Within LDA, a neutral scandium vacancy defect (site 4 of 5) in YSc5InN7 (R3m, rhombohedral) (pure-element reservoirs, 42-atom supercell) (remark: doubtful: it includes the strain energy of another functional's geometry) is found to have a ΔE_f of 9.99 eV.
A neutral gallium vacancy defect (site 1 of 5) in Ga5AlN6 (Pm, monoclinic) (pure-element reservoirs, 24-atom supercell) was studied in HSE, where its ΔE_f equals 7.47 eV.
A slab cut parallel to the (100) plane of Rh4Ni5 (roughly 8 Å in thickness, a {110} face of the cubic parent, outermost nickel substituted with platinum) was studied in r²SCAN, where its total magnetic moment per atom equals 0.96 μB/atom.
Within LDA, the (10-10) surface of Mg3IrCu2 (P-3m1) (11.4 Å film) is found to have a vacuum work function of 4.01 eV.
Within PET-OMAD-S (machine-learned potential), the (10-10) surface of Mg3Y3Rh2Zn (P-62m, hexagonal) (6.4 Å thin film) is found to have a specific surface energy of 1.19 J/m².
Within HSE, the (0 1 0) surface of Fe3Si4 (C2/m, monoclinic) (9.0 Å thin film) is found to have a DOS within ~0.2 eV of E_F of 0.281 states/eV per atom, a spin polarization P close to the Fermi level of -5.64 % and a largest local spin magnetic moment μ_spin of 2.856 μ_B.
A silicon-on-tellurium substitution in stannite Cu2CdGeTe4 (sublattice concentration 1/16) was studied in WC (remark: doubtful: it includes the strain energy of another functional's geometry), where its substitution energy equals 1.37 eV.
HfZr2Ag (P4/mmm) was studied in SevenNet-0 (machine-learned potential) (remark: doubtful: it relaxed to a cell whose proportions differ from the given one's by over 8%), where its G_VRH equals 15.01 GPa, its Young's modulus (Voigt–Reuss–Hill average) equals 42.96 GPa, its C11 equals 127.7 GPa, its C12 equals 87.45 GPa, its C13 equals 102.0 GPa and its C33 equals 103.7 GPa.
The (10-11) surface of KSnF3 (R-3, rhombohedral) (21.4 Å thin film) was studied in HISS, where its calculated electronic band gap equals 5.06 eV.
Sc8AgAu3Hg2Al2 (Cm, monoclinic) was studied in HSE, where its ΔE_f equals -0.61 eV/atom.
Within GGA-PBEsol, the (100) surface of SrAgVTe3 (P21/m) (7.6 Å film) is found to have a total magnetic moment per atom of 0.33 μB/atom.
Within GGA-PBEsol, VGaO2 (R-3m, rhombohedral) is found to have a lowest Γ-point phonon frequency excluding acoustic modes (imaginary reported as negative) of 85.01 cm⁻¹.
Within rVV10, an isolated sheet of SnSSe (C2/c, monoclinic) (2L) (remark: doubtful) is found to have an electron band mass of 0.37 m₀.
Within SOGGA, Sc3TlB (R-3m, rhombohedral) is found to have a DOS within ~0.4 eV of E_F of 0.971 states/eV per atom.
V4Mo2MnFe (Pmm2) was studied in vdW-DF (remark: doubtful: it includes the strain energy of another functional's geometry), where its mixing enthalpy with respect to Pmma V2MoMn and Pmma V2MoFe equals 10.11 meV/atom.
Within PBE0, Fr2MgH4 (I4/mmm) is found to have a calculated largest eigenvalue gap in the neighborhood of the Fermi level of 4.422 eV and a calculated HOMO-LUMO energy gap ΔE_HL of 4.422 eV.
When CaSb2O6 (P-31m) is measured, the band gap is 3.6 eV (layered structure). PbSb2O6-type CaSb2O6 was studied in evGW0@r2SCAN, where its calculated electronic band gap equals 5.70 eV.
Within r²SCAN, the neutral zinc self-interstitial in Pt2Zn3Sn2 (P6_3/mmc, hexagonal) (periodic cell with 42 atoms) is found to have a DOS within ~0.4 eV of E_F of 0.238 states/eV per atom.
The (0 0 1) surface of LiCaSb (Pnma, orthorhombic) (4.1 Å thin film) was studied in WC, where its specific surface energy equals 0.79 J/m².
Within r²SCAN, a neutral interstitial hydrogen atom in La10Ge3As3 (P31m, trigonal) (periodic cell with 48 atoms) is found to have a DOS within ~0.4 eV of E_F of 0.871 states/eV per atom.
Within GGA-PBEsol, a selenium-on-iodine substitution (5-fold site) in Cs3LaI6 (P4_2/m, tetragonal) (sublattice concentration 1/24) is found to have a total spin moment m_s of the cell of 1 μ_B and a largest local spin magnetic moment μ_spin of 0.532 μ_B.
The (1 0 1) surface of Zr4PtAg (P4/mmm, tetragonal) (9.5 Å thin film) was studied in r²SCAN, where its specific surface energy equals 1.93 J/m².
Within HSE, a neutral palladium-on-titanium antisite defect (next to 6 Al, 4 Pd and 4 Ti) in Ti3Pd2Al2 (R-3m, rhombohedral) (pure-element reservoirs, 28-atom supercell) (remark: doubtful: it includes the strain energy of another functional's geometry) is found to have a ΔE_f of -0.92 eV.
Within LDA, the (10-11) surface of Nb7Ir6 (R-3m, rhombohedral) (8.9 Å thin film) is found to have a vacuum work function of 4.33 eV.